Calculations on tetrakis(dimethylamido)hafnium adsorbed on a full inhibitor layer of isopropanol (bound by iPrOH → C3H7O* + ½ H2; 3.4 per nm²) on clean copper (111) surface (slab cell with a surface area of 1.48 nm²) with transition-state theory on r²SCAN+rVV10 (remark: not checked against measurements; with estimated vibrations) yield a lg(k_des/s⁻¹), molecular desorption, T = 150 °C of 12.7.